1. Pd₄PtAg (space group #70): r2SCAN energy of formation -0.03 eV per atom
2. Gd2ReO5 (space group I4/m): r2SCAN energy of formation -3.01 eV per atom
3. Y₂InSe (space group #166): r2SCAN+rVV10 energy of formation -1.31 eV per atom
4. BaLa₂BeO₅ (space group #14): r2SCAN energy of formation -3.38 eV per atom
5. C₁₄H₁₈BrNO₄S (space group #4): r2SCAN+rVV10 energy of formation -0.26 eV per atom
6. Rb₃LaU₂Se₆ (space group #12): r2SCAN+rVV10 energy of formation -1.77 eV per atom
7. BiSn₄Se₅ (space group #79): r2SCAN+rVV10 energy of formation -0.37 eV per atom
8. Y₂Zn₃Si (space group #26): r2SCAN energy of formation -0.58 eV per atom